First-principles data

r²SCAN+rVV10 gives rhombohedral Cs2Pd2Au (R-3m) a mean atoms-in-molecules (AIM) charge on Cs of 0.52 e, a mean atoms-in-molecules (AIM) charge on Pd of -0.29 e and a mean atoms-in-molecules (AIM) charge on Au of -0.47 e.
r²SCAN+rVV10 gives monoclinic Tl4SiS4 (Cc) a mean atoms-in-molecules (AIM) charge on Tl of 0.59 e, a mean atoms-in-molecules (AIM) charge on Si of 2.68 e and a mean atoms-in-molecules (AIM) charge on S of -1.26 e.
r²SCAN+rVV10 gives BaIn2Te4 (P4/nbm) a mean atoms-in-molecules (AIM) charge on Ba of 1.45 e, a mean atoms-in-molecules (AIM) charge on In of 0.82 e and a mean atoms-in-molecules (AIM) charge on Te of -0.77 e.
r2SCAN predicts that monoclinic Hf6C3ON2 (C2/m) has a mean atoms-in-molecules (AIM) charge on Hf of 2.03 e, a mean atoms-in-molecules (AIM) charge on C of -2.25 e, a mean atoms-in-molecules (AIM) charge on O of -1.51 e and a mean atoms-in-molecules (AIM) charge on N of -1.96 e.
r²SCAN+rVV10 gives orthorhombic Ba5Sn2Te2 (Cmce) a mean atoms-in-molecules (AIM) charge on Ba of 1.25 e, a mean atoms-in-molecules (AIM) charge on Sn of -1.68 e and a mean atoms-in-molecules (AIM) charge on Te of -1.45 e.
r2SCAN gives tetragonal TbRuAsO (P4/nmm) a mean atoms-in-molecules (AIM) charge on Tb of 2.08 e, a mean atoms-in-molecules (AIM) charge on Ru of -0.23 e, a mean atoms-in-molecules (AIM) charge on As of -0.45 e and a mean atoms-in-molecules (AIM) charge on O of -1.40 e.
r2SCAN predicts that rhombohedral NbZn3Ga3 (R-3m) has a mean atoms-in-molecules (AIM) charge on Nb of 0.73 e, a mean atoms-in-molecules (AIM) charge on Zn of -0.07 e and a mean atoms-in-molecules (AIM) charge on Ga of -0.17 e.
r2SCAN gives orthorhombic Sr2IrB10 (Pbam) a mean atoms-in-molecules (AIM) charge on Sr of 1.48 e, a mean atoms-in-molecules (AIM) charge on Ir of -0.49 e and a mean atoms-in-molecules (AIM) charge on B of -0.25 e.